Relaxed structures from a DFT study of C on Si's site at the C core of the basal 30° Shockley partial in SiC (P63mc)

They can include metastable forms and reference structures, such as a clean host or a free molecule. Learned potentials proposed many of the starting structures, and made any amorphous part.

The defect in the dipole's cell (C449Si447, charge -2), relaxed in r2SCAN:
896
Lattice="19.1785 -20.1684 -0.681 18.2296 20.1684 0.7312 0 0 12.3107" pbc="T T T"
Si 11.841 0.265 0.034
Si 20.814 -2.2 0.133
C 15.372 -0.331 0.073
C 17.273 -17.957 0.19
Si 20.841 -17.334 0.192
C 20.893 -15.442 0.249
C 20.895 -5.353 0.243
Si 19.103 -4.729 0.229
C 19.048 -2.834 0.159
C 24.43 -2.801 0.186
Si 15.481 -2.219 0.189
Si 26.208 -2.138 0.197
C 15.555 -15.434 0.289
Si 19.119 -14.813 0.262
C 19.147 -12.913 0.299
C 24.506 -12.928 0.32
Si 15.59 -12.29 0.332
Si 20.931 -12.293 0.298
C 15.593 -10.402 0.328
C 20.934 -10.398 0.305
Si 17.37 -9.773 0.305
Si 22.716 -9.766 0.325
C 17.36 -7.878 0.285
C 22.706 -7.862 0.317
Si 15.58 -7.26 0.299
Si 20.918 -7.245 0.284
C 15.557 -5.373 0.271
Si 13.776 -4.752 0.31
Si 24.473 -4.697 0.279
C 13.731 -2.859 0.27
Si 10.234 -2.292 0.336
C 13.81 -12.903 0.371
C 10.258 -10.389 0.43
C 26.29 -10.407 0.384
Si 12.037 -9.772 0.378
Si 28.071 -9.773 0.45
C 12.03 -7.887 0.357
Si 10.251 -7.276 0.416
Si 26.285 -7.214 0.391
C 10.245 -5.4 0.419
C 26.28 -5.301 0.359
C 28.066 -7.859 0.475
Si 8.474 -4.769 0.493
Si 29.896 -4.7 0.542
C 8.476 -2.885 0.529
C 31.673 -5.353 0.595
C 29.94 -2.803 0.603
Si 5.01 -2.216 0.645
Si 8.661 0.268 0.573
C 3.228 -2.841 0.662
Si 31.756 -2.19 0.689
C 5.121 -0.327 0.722
C 31.881 -0.298 0.837
Si 3.35 0.315 0.761
Si 35.426 0.325 0.836
Si 30.146 0.347 0.911
C 3.434 2.201 0.868
Si 7.05 2.789 0.932
C 8.845 2.118 0.992
C 30.202 2.243 1.026
Si 33.744 2.845 0.962
C 7.091 4.684 0.996
Si 5.305 5.335 0.965
Si 7.114 7.853 1.043
Si 28.482 2.971 1.144
Si 10.692 5.277 1.115
Si 32.023 5.372 1.074
C 10.689 7.199 1.122
C 28.491 4.828 1.165
Si 26.712 5.419 1.243
C 26.71 7.298 1.235
Si 12.47 7.846 1.205
Si 28.491 7.904 1.177
C 12.464 9.748 1.214
Si 24.927 10.401 1.23
C 24.929 12.283 1.225
Si 12.472 12.921 1.246
C 24.995 2.252 1.316
Si 12.519 2.782 1.348
C 12.495 4.678 1.255
C 23.18 4.753 1.323
Si 16.074 5.347 1.325
Si 21.403 5.372 1.342
C 16.052 7.244 1.283
C 21.384 7.265 1.31
Si 17.827 7.875 1.304
Si 23.155 7.897 1.286
C 17.818 9.764 1.291
C 23.15 9.777 1.267
Si 14.247 10.387 1.26
Si 19.597 10.4 1.292
C 14.252 12.288 1.279
C 19.604 12.293 1.298
Si 17.828 12.916 1.306
Si 23.159 12.914 1.269
C 17.854 14.804 1.338
C 23.177 14.797 1.299
Si 16.082 15.439 1.337
Si 21.413 15.435 1.335
Si 25.072 0.352 1.437
C 14.336 2.188 1.416
C 19.7 2.215 1.425
Si 17.912 2.836 1.422
Si 23.221 2.865 1.371
C 17.863 4.725 1.356
C 16.135 17.333 1.398
Si 17.926 17.967 1.415
C 23.339 -0.297 1.526
Si 19.799 0.32 1.531
C 18.009 19.859 1.493
C 18.048 -0.322 1.568
Si 14.439 0.298 1.592
C 19.937 -17.959 1.716
Si 18.171 -17.33 1.737
C 16.387 -2.845 1.729
C 21.727 -2.823 1.696
Si 18.144 -2.21 1.684
Si 23.499 -2.182 1.69
C 12.648 -0.352 1.682
C 18.22 -15.439 1.795
Si 16.451 -14.809 1.828
Si 21.795 -14.819 1.799
C 21.824 -12.916 1.836
Si 18.258 -12.293 1.842
C 18.261 -10.401 1.843
Si 20.04 -9.769 1.841
C 14.692 -7.878 1.848
C 20.029 -7.871 1.825
Si 18.246 -7.253 1.817
C 18.222 -5.364 1.78
C 23.58 -5.335 1.82
Si 16.437 -4.738 1.792
Si 21.78 -4.718 1.776
C 27.206 -2.722 1.817
Si 12.82 -2.231 1.804
C 16.477 -12.912 1.863
Si 12.929 -12.276 1.92
Si 23.61 -12.297 1.856
C 12.928 -10.395 1.909
C 23.612 -10.397 1.871
Si 14.703 -9.771 1.87
Si 25.395 -9.764 1.914
C 25.388 -7.85 1.919
Si 12.911 -7.263 1.884
Si 23.597 -7.232 1.861
C 12.889 -5.375 1.867
Si 11.108 -4.749 1.943
Si 27.191 -4.656 1.904
C 11.058 -2.822 1.948
Si 9.366 -9.771 1.976
C 9.362 -7.893 1.961
Si 7.59 -7.269 2.022
Si 28.965 -7.226 2.032
C 7.599 -5.393 2.045
C 28.975 -5.32 2.05
Si 5.838 -4.745 2.106
Si 7.661 -2.251 2.118
Si 29.053 -2.158 2.143
Si 32.582 -4.723 2.158
C 5.876 -2.855 2.164
C 32.634 -2.827 2.226
Si 2.356 -2.204 2.212
C 7.825 -0.364 2.187
Si 34.435 -2.198 2.264
C 2.441 -0.313 2.283
Si 0.68 0.323 2.31
Si 6.032 0.294 2.272
Si 27.635 0.55 2.348
C 34.525 -0.306 2.364
Si 32.766 0.333 2.402
C 6.128 2.178 2.439
Si 4.345 2.821 2.425
C 29.274 -0.293 2.455
C 32.847 2.219 2.496
C 4.398 4.714 2.487
Si 9.776 2.726 2.615
Si 31.096 2.861 2.568
C 9.79 4.643 2.625
C 31.127 4.751 2.618
Si 7.998 5.307 2.559
C 8.011 7.22 2.589
C 27.617 2.369 2.707
Si 29.374 5.416 2.697
C 29.38 7.296 2.708
Si 9.793 7.842 2.653
C 9.789 9.751 2.678
Si 11.569 10.389 2.744
Si 25.851 2.918 2.826
C 25.826 4.791 2.8
Si 13.391 5.326 2.796
Si 24.055 5.396 2.846
C 13.375 7.228 2.76
C 18.721 7.254 2.85
C 24.044 7.283 2.823
Si 15.153 7.864 2.81
Si 20.494 7.885 2.846
Si 25.82 7.904 2.78
C 15.144 9.757 2.805
C 20.486 9.771 2.829
C 25.816 9.78 2.761
Si 16.925 10.394 2.828
Si 22.263 10.405 2.81
C 11.569 12.297 2.77
C 16.932 12.29 2.84
C 22.269 12.293 2.81
Si 15.152 12.915 2.828
Si 20.496 12.918 2.838
C 11.604 2.135 2.889
C 22.351 2.23 2.929
Si 15.234 2.823 2.944
C 15.188 4.712 2.864
C 20.525 4.736 2.893
Si 18.743 5.36 2.888
C 15.179 14.806 2.86
C 20.519 14.803 2.869
Si 18.751 15.438 2.886
C 18.801 17.33 2.943
C 26.052 -0.248 2.991
Si 22.441 0.335 3.045
C 17.033 2.206 2.971
Si 20.573 2.847 2.95
C 15.396 -0.334 3.124
C 20.693 -0.311 3.09
Si 17.142 0.311 3.084
C 19.045 -2.833 3.239
Si 20.811 -2.199 3.213
C 17.274 -17.957 3.267
Si 20.841 -17.333 3.268
C 20.892 -15.441 3.327
Si 19.118 -14.812 3.34
C 15.56 -5.374 3.346
C 20.894 -5.353 3.322
Si 19.102 -4.729 3.308
C 13.738 -2.866 3.33
C 24.446 -2.788 3.263
Si 15.486 -2.221 3.256
Si 26.236 -2.118 3.281
Si 11.784 0.257 3.289
C 15.556 -15.433 3.366
C 13.811 -12.903 3.449
C 19.147 -12.913 3.377
C 24.503 -12.924 3.398
Si 15.591 -12.29 3.408
Si 20.93 -12.293 3.376
C 15.594 -10.402 3.403
C 20.934 -10.398 3.383
Si 17.371 -9.773 3.382
Si 22.715 -9.765 3.403
C 12.032 -7.889 3.434
C 17.361 -7.878 3.361
C 22.705 -7.863 3.395
Si 15.581 -7.261 3.377
Si 20.917 -7.245 3.363
C 26.282 -5.301 3.434
Si 13.779 -4.756 3.384
Si 24.479 -4.691 3.356
C 10.257 -10.387 3.508
C 26.29 -10.405 3.463
Si 12.038 -9.773 3.455
Si 28.072 -9.773 3.528
Si 10.252 -7.281 3.486
Si 26.285 -7.214 3.468
C 10.246 -5.41 3.492
C 28.067 -7.859 3.552
Si 8.475 -4.782 3.587
Si 29.894 -4.701 3.625
Si 10.225 -2.309 3.601
C 31.672 -5.353 3.674
C 8.471 -2.909 3.651
C 3.225 -2.843 3.736
C 29.936 -2.805 3.692
Si 5.004 -2.216 3.721
Si 31.75 -2.186 3.773
C 5.097 -0.324 3.793
Si 3.34 0.317 3.832
C 31.861 -0.295 3.933
Si 8.593 0.268 3.856
Si 35.431 0.325 3.913
C 3.433 2.203 3.944
Si 30.105 0.355 4.006
Si 7.034 2.805 4.019
Si 33.745 2.846 4.038
Si 5.3 5.341 4.043
C 8.811 2.14 4.083
C 30.205 2.241 4.11
C 7.083 4.696 4.074
Si 7.113 7.857 4.122
C 10.216 -0.502 4.166
Si 28.477 2.927 4.23
C 28.486 4.803 4.247
Si 10.697 5.294 4.196
Si 32.024 5.372 4.151
C 10.691 7.209 4.203
C 12.501 4.688 4.327
Si 26.715 5.414 4.321
C 26.711 7.295 4.313
Si 12.472 7.849 4.284
Si 28.491 7.907 4.254
C 12.465 9.751 4.292
C 23.151 9.779 4.344
Si 14.248 10.388 4.337
Si 24.928 10.404 4.306
C 24.931 12.287 4.301
Si 12.472 12.921 4.324
Si 23.159 12.913 4.346
C 24.994 2.261 4.39
Si 12.533 2.796 4.418
Si 23.222 2.866 4.446
C 17.861 4.724 4.435
C 23.18 4.754 4.4
Si 16.073 5.347 4.403
Si 21.404 5.373 4.419
C 16.051 7.244 4.361
C 21.384 7.265 4.387
Si 17.827 7.875 4.382
Si 23.155 7.898 4.363
C 17.818 9.764 4.369
Si 19.597 10.4 4.37
C 14.253 12.289 4.357
C 19.604 12.293 4.376
Si 17.828 12.916 4.384
C 17.855 14.804 4.416
C 23.176 14.794 4.375
Si 16.083 15.439 4.414
Si 21.412 15.435 4.412
Si 25.11 0.37 4.498
C 14.354 2.191 4.488
C 19.699 2.215 4.504
Si 17.91 2.835 4.502
C 16.137 17.333 4.475
Si 17.929 17.967 4.493
C 23.358 -0.289 4.586
Si 19.791 0.32 4.612
C 18.015 19.859 4.57
C 12.845 -0.366 4.742
C 18.035 -0.32 4.652
Si 14.533 0.298 4.657
C 19.939 -17.96 4.794
Si 18.171 -17.331 4.815
C 16.378 -2.841 4.811
C 21.731 -2.82 4.77
Si 18.138 -2.209 4.764
Si 23.504 -2.174 4.762
C 18.22 -15.439 4.874
Si 16.451 -14.809 4.906
Si 21.792 -14.815 4.878
C 16.476 -12.912 4.941
C 21.823 -12.914 4.914
Si 18.257 -12.292 4.92
Si 23.609 -12.297 4.935
C 18.261 -10.401 4.921
C 23.612 -10.396 4.949
Si 14.709 -9.777 4.948
Si 20.04 -9.77 4.919
C 14.704 -7.892 4.925
C 20.028 -7.871 4.903
Si 18.245 -7.253 4.895
Si 23.597 -7.232 4.937
C 12.925 -5.416 4.945
C 18.219 -5.363 4.859
C 23.581 -5.336 4.894
Si 16.433 -4.737 4.871
Si 21.782 -4.717 4.852
C 27.197 -2.733 4.898
Si 12.87 -2.258 4.88
Si 12.929 -12.275 4.997
C 12.929 -10.394 4.987
Si 25.395 -9.763 4.993
C 9.365 -7.886 5.042
C 25.388 -7.849 4.997
Si 12.929 -7.284 4.962
Si 11.151 -4.833 5.019
Si 27.188 -4.659 4.982
C 11.165 -3.004 5.021
Si 9.367 -9.768 5.056
Si 7.589 -7.271 5.103
Si 28.965 -7.228 5.11
C 7.592 -5.397 5.13
C 28.973 -5.324 5.128
Si 5.829 -4.75 5.185
Si 32.584 -4.724 5.235
C 5.846 -2.866 5.246
Si 7.603 -2.242 5.213
Si 29.023 -2.147 5.222
C 32.639 -2.83 5.302
Si 2.361 -2.204 5.293
Si 34.437 -2.198 5.34
C 7.627 -0.354 5.34
C 2.454 -0.312 5.372
C 34.531 -0.307 5.437
Si 0.685 0.322 5.392
Si 5.938 0.309 5.378
C 29.16 -0.263 5.516
Si 32.778 0.334 5.469
C 6.104 2.191 5.521
Si 4.335 2.832 5.505
C 32.85 2.221 5.573
Si 31.1 2.863 5.641
C 4.391 4.721 5.566
Si 8.001 5.306 5.636
Si 9.796 2.738 5.681
C 9.796 4.649 5.701
C 31.129 4.753 5.694
C 8.01 7.219 5.667
Si 9.793 7.841 5.735
C 27.589 2.372 5.78
Si 29.376 5.418 5.766
C 13.373 7.226 5.84
C 29.38 7.297 5.782
C 9.789 9.75 5.758
C 25.817 9.781 5.838
Si 11.569 10.389 5.822
C 11.569 12.297 5.848
C 10.25 -0.511 5.907
C 11.637 2.155 5.946
Si 25.837 2.929 5.901
C 15.186 4.712 5.946
C 25.821 4.798 5.879
Si 13.388 5.324 5.879
Si 24.051 5.4 5.924
C 18.721 7.254 5.927
C 24.043 7.285 5.9
Si 15.152 7.863 5.888
Si 20.494 7.885 5.924
Si 25.82 7.905 5.857
C 15.143 9.756 5.883
C 20.487 9.771 5.907
Si 16.925 10.394 5.905
Si 22.263 10.405 5.888
C 16.932 12.289 5.918
C 22.27 12.294 5.889
Si 15.153 12.915 5.906
Si 20.497 12.918 5.916
C 15.18 14.805 5.938
C 20.521 14.804 5.948
C 25.945 -0.286 6.046
C 22.356 2.23 6.006
Si 15.23 2.822 6.025
Si 20.575 2.847 6.028
C 20.526 4.736 5.97
Si 18.744 5.36 5.966
Si 18.752 15.439 5.964
C 18.804 17.331 6.022
Si 22.454 0.336 6.113
Si 27.589 0.554 6.143
C 17.03 2.206 6.053
C 15.387 -0.329 6.24
C 20.702 -0.311 6.165
Si 11.87 0.268 6.195
Si 17.138 0.312 6.184
C 17.272 -17.957 6.345
Si 20.839 -17.333 6.348
C 19.048 -2.833 6.314
C 24.43 -2.801 6.341
Si 15.486 -2.217 6.349
Si 20.814 -2.199 6.289
C 15.555 -15.433 6.444
C 20.892 -15.442 6.406
Si 19.118 -14.812 6.418
C 17.36 -7.878 6.441
Si 20.918 -7.245 6.44
C 15.559 -5.373 6.427
C 20.895 -5.353 6.398
Si 19.103 -4.729 6.385
Si 24.472 -4.697 6.434
C 13.736 -2.859 6.433
Si 26.207 -2.138 6.352
C 13.81 -12.903 6.527
C 19.147 -12.913 6.455
C 24.506 -12.929 6.475
Si 15.59 -12.29 6.488
Si 20.931 -12.293 6.454
C 15.593 -10.402 6.484
C 20.934 -10.398 6.461
C 26.29 -10.407 6.541
Si 12.038 -9.773 6.534
Si 17.37 -9.773 6.461
Si 22.716 -9.766 6.482
C 12.031 -7.889 6.513
C 22.706 -7.862 6.473
Si 15.581 -7.26 6.455
Si 26.285 -7.214 6.547
C 26.28 -5.301 6.514
Si 13.778 -4.752 6.468
Si 10.25 -2.309 6.496
C 10.258 -10.389 6.585
Si 28.071 -9.773 6.606
C 28.066 -7.859 6.631
Si 10.252 -7.279 6.575
C 10.247 -5.405 6.58
Si 8.477 -4.772 6.659
Si 29.896 -4.7 6.697
C 8.486 -2.888 6.709
C 31.673 -5.353 6.751
C 3.228 -2.841 6.822
C 29.94 -2.803 6.758
Si 5.009 -2.213 6.811
Si 31.756 -2.19 6.844
Si 8.695 0.254 6.814
C 5.108 -0.325 6.923
Si 3.345 0.317 6.938
C 31.882 -0.298 6.991
Si 35.425 0.325 6.99
C 3.43 2.203 7.025
Si 30.146 0.347 7.066
C 8.85 2.116 7.139
Si 7.05 2.785 7.088
Si 33.743 2.846 7.117
Si 5.305 5.334 7.12
C 30.202 2.243 7.182
C 7.091 4.682 7.15
Si 32.023 5.372 7.229
Si 7.114 7.853 7.201
Si 28.482 2.971 7.299
C 28.491 4.828 7.321
Si 10.688 5.274 7.285
C 10.687 7.197 7.287
Si 28.491 7.904 7.332
C 12.494 4.681 7.412
Si 26.712 5.419 7.398
C 16.052 7.244 7.438
C 26.71 7.298 7.39
Si 12.469 7.845 7.363
Si 23.155 7.897 7.441
C 12.463 9.748 7.37
C 17.818 9.764 7.447
C 23.15 9.777 7.422
Si 14.247 10.387 7.415
Si 19.597 10.4 7.447
Si 24.927 10.401 7.384
C 14.252 12.288 7.435
C 24.929 12.283 7.379
Si 12.472 12.921 7.402
Si 23.16 12.914 7.426
C 24.995 2.252 7.471
Si 12.517 2.786 7.502
Si 23.221 2.865 7.527
C 17.863 4.726 7.512
C 23.18 4.753 7.478
Si 16.074 5.348 7.481
Si 21.404 5.372 7.498
C 21.384 7.265 7.465
Si 17.827 7.875 7.459
C 19.604 12.293 7.454
Si 17.827 12.916 7.462
C 17.854 14.804 7.493
C 23.177 14.797 7.459
Si 16.082 15.439 7.492
Si 21.413 15.436 7.493
Si 25.072 0.353 7.592
C 14.335 2.191 7.571
C 19.701 2.216 7.581
Si 17.913 2.837 7.579
C 16.134 17.333 7.553
Si 17.926 17.967 7.57
C 18.007 19.859 7.647
C 18.052 -0.321 7.729
C 23.339 -0.297 7.681
Si 19.801 0.321 7.689
Si 18.146 -2.21 7.841
Si 23.499 -2.182 7.845
C 12.646 -0.343 7.847
Si 14.438 0.301 7.753
C 19.934 -17.958 7.872
Si 18.169 -17.329 7.893
C 18.223 -5.364 7.936
Si 16.438 -4.738 7.948
Si 21.781 -4.719 7.931
C 16.39 -2.845 7.888
C 21.727 -2.823 7.851
C 18.219 -15.438 7.951
Si 16.451 -14.809 7.983
Si 21.796 -14.82 7.955
C 16.476 -12.912 8.019
C 21.825 -12.917 7.992
Si 18.257 -12.292 7.998
Si 23.612 -12.302 8.013
C 18.261 -10.4 7.999
C 23.612 -10.4 8.027
Si 14.703 -9.771 8.025
Si 20.04 -9.77 7.997
C 14.692 -7.878 8.003
C 20.029 -7.871 7.981
Si 12.911 -7.262 8.039
Si 18.246 -7.253 7.973
Si 23.597 -7.232 8.017
C 12.89 -5.374 8.023
C 23.581 -5.335 7.975
C 27.206 -2.722 7.972
Si 12.819 -2.224 7.964
Si 12.929 -12.276 8.075
C 12.928 -10.396 8.065
Si 9.366 -9.773 8.132
Si 25.395 -9.765 8.071
C 9.362 -7.896 8.118
C 25.388 -7.851 8.075
Si 11.109 -4.747 8.104
Si 27.191 -4.656 8.059
C 11.058 -2.816 8.115
Si 7.589 -7.274 8.178
Si 28.965 -7.226 8.187
C 7.598 -5.4 8.202
C 28.975 -5.32 8.205
Si 5.844 -4.739 8.263
Si 32.582 -4.723 8.314
C 5.889 -2.842 8.325
Si 7.683 -2.226 8.312
Si 29.053 -2.158 8.299
C 32.633 -2.827 8.382
Si 2.351 -2.203 8.37
Si 34.434 -2.198 8.42
C 2.425 -0.312 8.446
C 7.923 -0.315 8.534
C 34.523 -0.306 8.518
Si 0.671 0.324 8.468
Si 6.067 0.298 8.468
Si 27.635 0.55 8.503
C 29.274 -0.293 8.61
Si 32.765 0.333 8.556
C 6.125 2.175 8.593
Si 4.344 2.818 8.58
C 4.4 4.71 8.643
C 32.846 2.219 8.651
Si 31.095 2.861 8.723
Si 8 5.292 8.716
C 8.011 7.21 8.745
Si 9.759 2.664 8.777
C 9.778 4.605 8.793
C 31.127 4.751 8.773
Si 9.791 7.84 8.812
C 9.787 9.749 8.835
C 27.618 2.369 8.862
Si 29.374 5.416 8.853
C 13.375 7.227 8.916
C 29.38 7.296 8.863
Si 25.82 7.904 8.935
C 25.816 9.779 8.916
Si 11.568 10.388 8.9
C 11.569 12.296 8.925
C 11.599 2.141 9.041
Si 25.851 2.918 8.981
C 15.188 4.712 9.02
C 20.525 4.736 9.048
C 25.826 4.791 8.955
Si 13.391 5.325 8.953
Si 18.744 5.36 9.044
Si 24.055 5.396 9.001
C 18.721 7.254 9.005
C 24.044 7.282 8.978
Si 15.153 7.864 8.966
Si 20.494 7.885 9.002
C 15.144 9.756 8.961
C 20.486 9.771 8.985
Si 16.925 10.394 8.983
Si 22.263 10.405 8.966
C 16.931 12.29 8.995
C 22.268 12.293 8.967
Si 15.152 12.915 8.984
Si 20.496 12.918 8.993
C 15.179 14.806 9.016
C 20.518 14.803 9.025
Si 18.75 15.438 9.042
C 26.052 -0.248 9.146
C 17.031 2.206 9.126
C 22.352 2.23 9.085
Si 15.232 2.822 9.1
Si 20.573 2.847 9.106
C 18.798 17.33 9.099
C 20.695 -0.311 9.247
Si 17.139 0.31 9.242
Si 22.442 0.335 9.201
C 15.391 -0.334 9.283
C 17.272 -17.956 9.423
Si 20.839 -17.332 9.423
C 19.047 -2.834 9.395
C 24.447 -2.788 9.418
Si 15.485 -2.222 9.412
Si 20.812 -2.199 9.369
Si 26.236 -2.118 9.436
Si 11.721 0.274 9.434
C 15.556 -15.433 9.521
C 20.892 -15.441 9.483
Si 19.118 -14.812 9.496
C 19.147 -12.913 9.532
Si 20.931 -12.293 9.531
C 20.934 -10.398 9.538
Si 17.37 -9.773 9.538
C 17.36 -7.878 9.517
Si 15.581 -7.26 9.532
Si 20.917 -7.246 9.518
C 15.559 -5.374 9.502
C 20.894 -5.354 9.477
Si 13.779 -4.753 9.539
Si 19.102 -4.729 9.464
Si 24.479 -4.691 9.511
C 13.737 -2.864 9.486
C 13.811 -12.902 9.604
C 24.51 -12.936 9.553
Si 15.591 -12.29 9.564
C 15.593 -10.402 9.559
C 26.29 -10.409 9.618
Si 12.038 -9.773 9.61
Si 22.715 -9.767 9.559
C 12.032 -7.89 9.59
C 22.705 -7.864 9.551
Si 10.253 -7.284 9.642
Si 26.285 -7.214 9.623
C 10.246 -5.413 9.648
C 26.282 -5.301 9.59
C 10.257 -10.388 9.663
Si 28.071 -9.773 9.683
C 28.067 -7.859 9.708
Si 8.475 -4.797 9.742
C 31.672 -5.353 9.829
Si 29.894 -4.701 9.78
C 8.473 -2.936 9.809
C 29.936 -2.805 9.848
Si 10.189 -2.276 9.754
C 3.224 -2.842 9.891
Si 5.001 -2.21 9.875
Si 31.75 -2.186 9.929
C 5.083 -0.321 9.945
Si 3.332 0.319 9.986
C 31.861 -0.295 10.088
C 8.619 0.24 10.066
Si 35.427 0.326 10.068
C 3.43 2.204 10.099
Si 30.105 0.355 10.161
C 8.789 1.92 10.207
Si 7.049 2.747 10.167
Si 33.744 2.846 10.194
C 7.101 4.658 10.229
Si 5.311 5.322 10.198
C 10.032 -0.423 10.321
C 30.205 2.241 10.266
Si 10.692 5.278 10.349
Si 32.023 5.372 10.306
Si 7.115 7.851 10.278
Si 28.477 2.927 10.386
C 28.486 4.803 10.402
C 10.69 7.199 10.357
Si 12.47 7.845 10.439
Si 28.491 7.906 10.41
C 12.464 9.748 10.448
C 24.995 2.261 10.546
C 12.5 4.684 10.482
Si 26.715 5.414 10.476
C 16.052 7.243 10.516
C 21.384 7.265 10.543
C 26.711 7.295 10.468
Si 17.827 7.875 10.537
Si 23.155 7.897 10.518
C 17.818 9.764 10.524
C 23.15 9.777 10.499
Si 14.247 10.387 10.493
Si 19.597 10.4 10.525
Si 24.927 10.402 10.461
C 14.252 12.288 10.512
C 19.603 12.292 10.531
C 24.929 12.284 10.456
Si 12.471 12.921 10.479
Si 17.827 12.916 10.54
Si 23.16 12.915 10.501
C 23.177 14.799 10.529
C 14.346 2.188 10.642
Si 12.529 2.794 10.574
Si 23.222 2.866 10.602
C 17.862 4.724 10.59
C 23.18 4.754 10.555
Si 16.073 5.346 10.559
Si 21.404 5.373 10.575
C 17.854 14.804 10.571
Si 16.082 15.439 10.57
Si 21.412 15.436 10.566
C 16.135 17.332 10.63
Si 17.926 17.967 10.648
C 23.359 -0.289 10.742
Si 25.111 0.37 10.653
C 19.698 2.215 10.659
Si 17.909 2.834 10.657
C 18.008 19.859 10.727
C 18.033 -0.321 10.807
Si 14.501 0.293 10.801
Si 19.79 0.32 10.768
C 19.938 -17.96 10.95
C 21.732 -2.82 10.926
Si 18.138 -2.209 10.919
Si 23.504 -2.174 10.918
C 12.794 -0.371 10.878
Si 18.17 -17.33 10.971
C 18.22 -15.439 11.029
Si 21.794 -14.816 11.032
C 18.219 -5.363 11.014
C 23.582 -5.336 11.049
Si 16.433 -4.737 11.026
Si 21.783 -4.717 11.008
C 16.378 -2.842 10.965
Si 12.858 -2.257 11.028
Si 16.451 -14.809 11.061
C 16.476 -12.911 11.096
C 21.824 -12.915 11.069
Si 18.257 -12.292 11.075
Si 23.612 -12.301 11.089
C 12.929 -10.394 11.143
C 18.261 -10.4 11.076
C 23.613 -10.399 11.103
Si 14.707 -9.776 11.103
Si 20.04 -9.77 11.074
Si 25.395 -9.764 11.147
C 14.701 -7.889 11.08
C 20.028 -7.872 11.058
Si 12.926 -7.279 11.117
Si 18.244 -7.253 11.05
Si 23.598 -7.232 11.092
C 12.918 -5.408 11.099
Si 27.188 -4.659 11.137
C 27.197 -2.733 11.053
Si 12.929 -12.275 11.152
Si 9.367 -9.769 11.211
C 9.364 -7.887 11.197
C 25.388 -7.85 11.152
Si 11.144 -4.816 11.169
C 11.147 -2.977 11.166
Si 7.587 -7.275 11.258
Si 28.964 -7.228 11.265
C 7.59 -5.405 11.283
C 28.973 -5.324 11.284
Si 5.834 -4.745 11.338
Si 7.617 -2.22 11.327
C 7.711 -0.288 11.291
Si 32.584 -4.724 11.39
C 5.856 -2.854 11.394
Si 2.358 -2.204 11.446
Si 29.024 -2.147 11.378
C 32.638 -2.83 11.457
Si 34.436 -2.198 11.496
C 2.445 -0.313 11.521
Si 0.68 0.322 11.546
Si 5.972 0.317 11.482
C 34.53 -0.307 11.594
Si 32.777 0.334 11.625
C 29.161 -0.263 11.671
C 6.104 2.19 11.675
C 32.85 2.221 11.728
Si 4.336 2.829 11.659
C 4.394 4.718 11.721
Si 9.793 2.684 11.826
Si 31.099 2.863 11.797
C 9.79 4.617 11.843
C 31.129 4.753 11.85
Si 8.003 5.291 11.787
C 8.012 7.21 11.821
C 27.589 2.372 11.935
Si 29.376 5.418 11.922
C 29.38 7.297 11.938
Si 9.792 7.839 11.886
C 9.788 9.748 11.912
C 10.204 -0.488 12.042
C 25.821 4.798 12.035
Si 13.389 5.321 12.033
C 13.374 7.224 11.994
Si 15.152 7.863 12.043
Si 25.82 7.905 12.012
C 15.143 9.756 12.038
C 25.817 9.781 11.993
Si 11.568 10.388 11.977
Si 22.263 10.405 12.043
C 11.569 12.296 12.003
C 22.269 12.294 12.043
C 11.639 2.147 12.105
Si 25.837 2.929 12.056
C 15.186 4.709 12.1
C 20.526 4.735 12.125
Si 18.744 5.359 12.121
Si 24.052 5.4 12.079
C 18.722 7.254 12.083
C 24.043 7.285 12.056
Si 20.494 7.885 12.079
C 20.487 9.771 12.062
Si 16.925 10.393 12.061
C 16.931 12.289 12.073
Si 15.152 12.914 12.061
Si 20.496 12.918 12.071
C 15.18 14.805 12.093
C 20.52 14.804 12.102
Si 18.752 15.438 12.119
C 25.945 -0.286 12.201
C 17.027 2.205 12.207
C 22.355 2.23 12.161
Si 15.227 2.819 12.179
Si 20.575 2.847 12.183
C 18.802 17.331 12.176
C 20.702 -0.312 12.319
Si 17.129 0.31 12.333
Si 22.454 0.336 12.268
Si 27.589 0.554 12.299
